HfTi2VO8 in Cm, neutral Ti vacancy (6-fold site), 36-atom cell; hybrid DFT (HSE06); calculated widest gap near the Fermi level: 2.609 eV; calculated gap between filled and empty levels: 2.609 eV; net spin moment of the cell: 1 μB; largest spin moment on one atom: 0.810 μB
Ag2BiAlS4 in Pmn21; revM11; calculated widest gap near the Fermi level: 6.485 eV; calculated gap between filled and empty levels: 6.485 eV